Calculations on an unsupported 6-cation-layer (100) slab cleaved from ferroelectric o-HfO2 (Pca21) (polar c axis, bare surfaces) with r2SCAN+rVV10 (remark: not checked against measurements) yield a surface stress f_xx (x along the 5.01 Å cell edge, tensile > 0) of 1.30 N/m, a surface stress component perpendicular to the 5.01 Å axis (positive in tension) of 1.10 N/m and an absolute off-diagonal component of the surface stress tensor, with one axis along the 5.01 Å cell edge of 5.86 N/m.